Computed values

AlCuNi₂ in #123; MS-B86bl; V/N 11.3 A^3/atom
V3Ru in Cmcm; DFT-PBEsol; DOS near EF (about ±0.2 eV) 0.552 states/eV per atom
Li₂ThSr₂S₅ in #12; DFT (r2SCAN); computed band gap 1.99 eV
Al₂MnY in #63; DFT (r2SCAN); lowest q = 0 optical phonon frequency ν_opt (minus sign if imaginary) 116.8 cm⁻¹
Sc₂Cu₂S₃Te in #5; DFT-PBEsol; compression modulus 77 GPa
L12 FePt3 in Pm-3m, +0.8% biaxial strain in the (001) plane; DFT-PBEsol (remark: not the ground state); magnetization M 1.07 μB/atom; vs lab value: unstrained FePt3 (disordered fcc, Fm-3m): saturation moment per atom = 1 μB (disordered by cold working, low temperature)
MoW3N8 in P-6m2; hybrid DFT (HSE06); computed band gap 1.54 eV
Sc3C2 in P-3m1, at 10 GPa; MACE-MPA-0 (machine-learned potential) (remark: doubtful: it relaxed to a cell whose proportions differ from the given one's by over 8%); V/N 14.4 A^3/atom
Ba2Nb2O7 in C2/m, -3% uniaxial strain along [010]; hybrid DFT (HSE06); computed minimum vertical band gap 5.820 eV
Mo₅Ti₂Ta in #139; rMS-RPBEl; formation energy from the elements -0.10 eV atom⁻¹
MgInGa4S8 in F-43m, -3% uniaxial strain along [111]; CHGNet 0.3.0 (machine-learned potential); energy relative to the unstrained structure 2.890 meV atom⁻¹; uniaxial stress (tension positive) -1.405 GPa
Mg₅OSe₄ in #119; hybrid DFT (HSE06); crystallographic density Dx 3.410 g/cm3; mean nearest-neighbour distance 2.417 Å; cell parameter a 4.098 Å; unit-cell edge length c 26.29 Å; Mg-site bond distance averaged over the first neighbor shell 2.441 Å
ZnNa₄Sb₂ in #166; DFT-PBEsol (remark: doubtful); static dielectric constant ε0 10.8
YAgK₂I₆ in #146; WC; effective mass of electrons 0.62 mₑ
Y3ZnNiCuAl3 in P-6; DFT-PBEsol; electron-phonon resistivity at 300 K 46.9 μΩ cm
Ag₂Sr₂PAs in #187, under 3 GPa pressure; r²SCAN0; computed minimum vertical band gap 1.767 eV